First-principles data

According to r2SCAN meta-GGA, a substitutional As atom paired with a Ni interstitial defect (As_Si–Niᵢ) in diamond cubic Si (net spin 0 μB at charge +1 and 1 μB at charge 0) (remark: the pair isn't bound at some charges; depends on the cell's size; such barriers missed their lab check, and real ones can be far lower) has a Marcus capture barrier (electron capture at charge +1) of 0.01 eV.
At the DD-r2SCAN level, a Si antisite on the C site paired with a C-site vacancy (Si_C–V_C) in 4H-SiC (on the hexagonal site of C and the quasi-cubic site of C, net spin 0 μB at charge 0 and 1 μB at charge -1) (remark: such barriers missed their lab check, and real ones can be far lower) shows a Marcus capture barrier (electron capture at charge 0) of 0.01 eV and a Marcus capture barrier (hole capture at charge -1) of 2.41 eV.
At the HISS level, O-site C (C_O) in monoclinic ZrO₂ (on the O site with 3 Zr neighbours at a mean 2.09 Å, net spin 2 μB at charge +2 and 1 μB at charge +1, in a metastable form at charge +1) (remark: one charge is never the lowest (negative U); the spin is unsure; such barriers missed their lab check, and real ones can be far lower) shows a Marcus capture barrier (electron capture at charge +2) of 0.40 eV.
According to HSE06 hybrid DFT, Sn-site Cu (Cu_Sn) in tetragonal rutile SnO₂ (net spin 3 μB at charge 0 and 2 μB at charge -1) (remark: the spin is unsure; from an extrapolated curve; such barriers missed their lab check, and real ones can be far lower) has a Marcus capture barrier (electron capture at charge 0) of 0.30 eV, a classical capture barrier from the configuration-coordinate curves (hole capture at charge -1) of 0.01 eV and a Marcus capture barrier (hole capture at charge -1) of 0.01 eV.
At the r2SCAN meta-GGA level, Hf-site Mg paired with a H interstitial defect (Mg_Hf–Hᵢ) in monoclinic HfO₂ (P2₁/c, no. 14) (net spin 1 μB at charge -2 and 0 μB at charge -3, in a metastable form at charge -2) (remark: one charge is never the lowest (negative U); the pair isn't bound at some charges; one vibration describes it poorly; from an extrapolated curve; such barriers missed their lab check, and real ones can be far lower) shows a Marcus capture barrier (electron capture at charge -2) of 0.01 eV.
At the HSE06 hybrid DFT level, Si-site C paired with a H interstitial defect (C_Si–Hᵢ) in alpha-quartz SiO₂ (net spin 0 μB at charge +1 and 1 μB at charge 0, in a metastable form at charge +1) (remark: it has rearranged away from the named sites; one charge is never the lowest (negative U); other motions may carry the capture; one vibration describes it poorly; such barriers missed their lab check, and real ones can be far lower) shows a Marcus capture barrier (electron capture at charge +1) of 0.02 eV.
According to HSE06 hybrid DFT, Ti-site Tc (Tc_Ti) in rutile (TiO₂) (net spin 3 μB at charge -2 and 4 μB at charge -3) (remark: the carrier moves to other atoms on the way, and a lower barrier may exist; depends on the cell's size; from an extrapolated curve; such barriers missed their lab check, and real ones can be far lower) has a Marcus capture barrier (electron capture at charge -2) of 0.04 eV.
At the DD-r2SCAN level, As on Al's site in wurtzite AlN (P63mc) (net spin 0 μB at charge 0 and 1 μB at charge -1) (remark: one charge is never the lowest (negative U); the carrier changes its orbital on the way; such barriers missed their lab check, and real ones can be far lower) shows a Marcus capture barrier (electron capture at charge 0) of 0.00 eV and a Marcus capture barrier (hole capture at charge -1) of 1.81 eV.